First-principles data

Mo3 N1 Ni2 in P4132, relaxed using the r2SCAN functional by PBEsol + Boltzmann transport with a constant mean free path (remark: not checked against measurements) -> transverse orbital magnetoresistance Δρ/ρ at Bλ = 100 T nm (averaged over three axes) 2.7 %, transverse orbital magnetoresistance Δρ/ρ at Bλ = 1000 T nm (averaged over three axes) 64 %, three-axis-averaged longitudinal orbital magnetoresistance at Bλ = 100 T·nm 1.6 %, three-axis-averaged longitudinal orbital magnetoresistance at Bλ = 1000 T·nm 23 %
As4 Mo5 in I4/m, relaxed using the r2SCAN functional by PBEsol + Boltzmann transport with a constant mean free path (remark: not checked against measurements) -> transverse orbital magnetoresistance Δρ/ρ at Bλ = 100 T nm (averaged over three axes) 1.4 %, transverse orbital magnetoresistance Δρ/ρ at Bλ = 1000 T nm (averaged over three axes) 39 %, three-axis-averaged longitudinal orbital magnetoresistance at Bλ = 100 T·nm 0.82 %, three-axis-averaged longitudinal orbital magnetoresistance at Bλ = 1000 T·nm 25 %
β-LiPb in Pm-3m, relaxed using the r2SCAN functional by HSE06 + Boltzmann transport with a constant mean free path (remark: not checked against measurements; the lattice has imaginary phonons at 295 K in one or more functionals) -> transverse orbital magnetoresistance Δρ/ρ at Bλ = 100 T nm (averaged over three axes) 1.9 %, transverse orbital magnetoresistance Δρ/ρ at Bλ = 1000 T nm (averaged over three axes) 35 %, three-axis-averaged longitudinal orbital magnetoresistance at Bλ = 100 T·nm 0.59 %, three-axis-averaged longitudinal orbital magnetoresistance at Bλ = 1000 T·nm 9.9 %
orthorhombic tungsten ditelluride, r2SCAN-relaxed structure, a < b < c by PBEsol + Boltzmann transport with a constant mean free path (remark: not checked against measurements; without dispersion, so weakly bound layers or chains may lie too far apart; its Fermi surface is small, so slight doping could change this greatly) -> transverse orbital magnetoresistance Δρ/ρ at Bλ = 100 T nm (averaged over three axes) 3.3 %, transverse orbital magnetoresistance Δρ/ρ at Bλ = 1000 T nm (averaged over three axes) 110 %, three-axis-averaged longitudinal orbital magnetoresistance at Bλ = 100 T·nm 1.1 %, three-axis-averaged longitudinal orbital magnetoresistance at Bλ = 1000 T·nm 13 %
KBi2 in Fd-3m, r2SCAN structure by r2SCAN + Boltzmann transport with a constant mean free path (remark: not checked against measurements; without dispersion, so weakly bound layers or chains may lie too far apart) -> transverse orbital magnetoresistance Δρ/ρ at Bλ = 100 T nm (averaged over three axes) 3.6 %, transverse orbital magnetoresistance Δρ/ρ at Bλ = 1000 T nm (averaged over three axes) 81 %, three-axis-averaged longitudinal orbital magnetoresistance at Bλ = 100 T·nm 2.4 %, three-axis-averaged longitudinal orbital magnetoresistance at Bλ = 1000 T·nm 46 %
La5Ru3Al2 in I213, r2SCAN structure by r2SCAN + Boltzmann transport with a constant mean free path (remark: not checked against measurements) -> transverse orbital magnetoresistance Δρ/ρ at Bλ = 100 T nm (averaged over three axes) 2.6 %, transverse orbital magnetoresistance Δρ/ρ at Bλ = 1000 T nm (averaged over three axes) 67 %, three-axis-averaged longitudinal orbital magnetoresistance at Bλ = 100 T·nm 1.4 %, three-axis-averaged longitudinal orbital magnetoresistance at Bλ = 1000 T·nm 24 %
Bi2 Pd5 in C2/m, r2SCAN-relaxed structure, b < c < a by r2SCAN+SOC + Boltzmann transport with a constant mean free path (remark: not checked against measurements) -> transverse orbital magnetoresistance Δρ/ρ at Bλ = 100 T nm (averaged over three axes) 2.6 %, transverse orbital magnetoresistance Δρ/ρ at Bλ = 1000 T nm (averaged over three axes) 65 %, three-axis-averaged longitudinal orbital magnetoresistance at Bλ = 100 T·nm 1.5 %, three-axis-averaged longitudinal orbital magnetoresistance at Bλ = 1000 T·nm 27 %
AlB2-type CaGa2, relaxed using the r2SCAN functional by r2SCAN+SOC + Boltzmann transport with a constant mean free path (remark: not checked against measurements; the lattice has imaginary phonons at 295 K in one or more functionals) -> transverse orbital magnetoresistance Δρ/ρ at Bλ = 100 T nm (averaged over three axes) 0.45 %, transverse orbital magnetoresistance Δρ/ρ at Bλ = 1000 T nm (averaged over three axes) 20 %, three-axis-averaged longitudinal orbital magnetoresistance at Bλ = 100 T·nm 0.10 %, three-axis-averaged longitudinal orbital magnetoresistance at Bλ = 1000 T·nm 5.2 %